Computed values

compound, symmetry, method, result
Mn2Co2RhIrAl2, P-4m2, r²SCAN, Mn local moment 3.24 μB; Rh local moment 0.23 μB; Ir local moment 0.09 μB; Al local moment -0.08 μB
Ca5MgGa2, "I4/mcm, No. 140", r²SCAN, Mg local moment 0.07 μB
Na3PuSb2Te6, "C2/m, No. 12", r2SCAN+rVV10, Pu local moment 4.97 μB
AmSb5O12, "R-3m, No. 166", r²SCAN, Am local moment 5.71 μB
Ca2La3Bi3, "P63/mcm, No. 193", r2SCAN+rVV10, Ca local moment 0.13 μB; La local moment 0.18 μB; Bi local moment -0.04 μB
Mn3CoRh12, "P4/mmm, No. 123", r²SCAN, Co local moment 2.23 μB
manganese monoboride, "I41/amd, No. 141", r²SCAN, Mn local moment 2.25 μB; B local moment -0.11 μB
Rb3CmF8, "I4/mmm, No. 139", r²SCAN, local magnetic moment on Cm 5.06 μB
PuICl, P3m1, r2SCAN+rVV10, Pu local moment 5.23 μB; I local moment -0.04 μB
RbUBS4, "P21/m, No. 11", r²SCAN, U local moment 1.92 μB
Ni3IrZn, P21/c, r²SCAN, Ir local moment 0.41 μB
CeIn3Br6, "P21/c, No. 14", r2SCAN+U, Ce local moment 1.01 μB
iron disilicide, "P4/mmm, No. 123", r²SCAN, Fe local moment 0.18 μB
EuSbO2I, "Cmcm, No. 63", r²SCAN, Eu local moment 6.75 μB
LaMnGa3, "I-4m2, No. 119", r²SCAN, Mn local moment 3.86 μB
BiCr2WO8, "Cmmm, No. 65", r2SCAN+U, W local moment 0.04 μB
Rb3CaCu2F9, P-3m1, r²SCAN, Cu local moment 0.77 μB
Ba3EuTa2O9, "P-3m1, No. 164", r²SCAN, Eu local moment 6.46 μB; Ta local moment 0.05 μB
Fe4Ni15As, "P4/mmm, No. 123", r²SCAN, As local moment 0.06 μB
HfZrN, "P3m1, No. 156", r²SCAN, Zr local moment 0.04 μB
Ti8TaNb2, "C2/m, No. 12", r²SCAN, Ta local moment 0.22 μB
Cr5Ge3C, "P63/mcm, No. 193", r²SCAN, Ge local moment -0.10 μB
Cu4CrTe4, "I-42m, No. 121", r²SCAN, Cr local moment 3.35 μB; Te local moment -0.10 μB
Na2LiGdI6, "C2, No. 5", r2SCAN+rVV10, Gd local moment 7.01 μB